Formula & Symmetry & Case & Method & Remark & Result \\
\hline
LuYF$_6$ & Fm$\bar{3}$m, cubic & neutral Y self-interstitial ($\mathrm{Y_{i}}$), 32-atom supercell, elemental reference states & SevenNet-0 (machine-learned potential) & - & defect formation energy 3.33 eV \\
SnScTe & P4/nmm, tetragonal & Ti atom occupying a Sc lattice site (TiSc), 1 out of 8 & HSE06 hybrid DFT & - & average DOS within approximately ±0.4 eV of the Fermi level 0.328 states/eV per atom \\
Zn$_5$Hg$_2$MgS$_8$ & P3m1, trigonal & neutral missing Hg atom (VHg) (site 1 of 2), 48 atoms per supercell & GGA-PBEsol & - & theoretical largest spacing between adjacent energy levels near the Fermi level 0.715 eV; theoretical HOMO-LUMO gap 0.000 eV \\
VAg$_2$KO$_4$ & I$\bar{4}$2m, tetragonal & - & GGA-PBEsol & - & theoretical lowest direct bandgap 1.132 eV \\
RuVBaO$_6$ & P312, trigonal & - & GGA-PBEsol & not the ground state & magnetic moment 0.32 μB/atom \\
Sr2Zr2Sb2OF2 & I4/mmm & (100) surface, 4.3 Å film & BLYP & - & average DOS within approximately ±0.2 eV of the Fermi level 0.425 states/eV per atom \\
Ga$_4$BAs$_3$Sb$_2$ & R3m, rhombohedral & - & r2SCAN+SOC & - & formation enthalpy -0.18 eV atom⁻¹ \\
LaPtAlSi2 & I4mm & (100) surface, 10.9 Å film & HSE06 hybrid DFT & doubtful: it includes the strain energy of another functional's geometry & surface energy 1.07 J m⁻² \\
HgCdZnMgTe$_4$ & I$\bar{4}$, tetragonal & - & GGA-PBEsol & - & average volume per atom 32.4 Å³/atom \\
RhPd3As8 & R-3 & (0001) surface, 6.9 Å film & r2SCAN meta-GGA & doubtful: the cells may differ in a second way, such as a distortion that only some of them made, so their differences needn't come from the stated change & surface energy 1.31 J m⁻² \\
BaRh4Si4 & I4/m & As substituting for Si, 1 in 12 & HSE12 & - & average DOS within approximately ±0.4 eV of the Fermi level 0.231 states/eV per atom \\
WFe2Ni & I-4m2 & (100) surface, 3.6 Å film & r2SCAN meta-GGA & - & average nearest-neighbour interatomic distance 2.457 Å; vertical distance between the film's topmost and bottommost nuclei 2.277 Å; closest atom–atom distance 2.399 Å \\